DFT results

Compound  Symmetry  System  experimental value  Theory  Remark  Heat of formation [eV per atom]
Pt1 W1  P4/mmm, #123  -  -  optB88-vdW  -  -0.19
ordered In<sub>0.25</sub>Al<sub>0.625</sub>Ga<sub>0.125</sub>  Fmmm, #69  -  -  PET-OMat-S (machine-learned potential)  -  0.12
zinc blende AlAs  -  -  formation enthalpy -116.32 kJ/mol (298.15 K)  WC  doubtful: it includes the strain energy of another functional's geometry  -0.48
ordered In<sub>0.25</sub>Ga<sub>0.75</sub>Se  Cm, #8  -  -  r2SCAN+D3(BJ)  -  -0.66
As2 In4 P1 Sb1  P-42m, #111  -  -  LDA  -  -0.16
ordered AlAs<sub>0.5</sub>P<sub>0.5</sub>  Cm, #8  -  -  PET-OMat-S (machine-learned potential)  -  -0.55
MnTiSe3  R3m  sheet, 1 layer  -  rev-vdW-DF2  not the ground state  -0.67
Ge3 Pd2 Pt4  Amm2, #38  -  -  PET-OMat-S (machine-learned potential)  -  -0.44
Zn5Se4Te  I-4m2  -  -  PBEsol  -  -0.60
Li4MnFe3As4O16  Pm  -  -  PBE  not the ground state  -1.43
Ag2 As1 Pb1 Sr2  P-6m2, #187  -  -  PBE  -  -0.54
YSc2N3  P-3m1  -  -  r²SCAN  doubtful: it includes the strain energy of another functional's geometry  -2.10
Al3PAs2  P3m1  -  -  PBE+D3  doubtful: it includes the strain energy of another functional's geometry  -0.54
Cs1 F4 N4 Rb1 Re2  C2, #5  -  -  revTPSS  doubtful: it includes the strain energy of another functional's geometry  -0.94
O5 Ta1 V1  P2/m, #10  -  -  PBEsol  doubtful: it relaxed to a cell whose proportions differ from the given one's by over 8%  -2.53
Au1 Pd1 Sn2  P-3m1, #164  -  -  PET-MAD-S 1.6 (machine-learned potential)  -  -0.31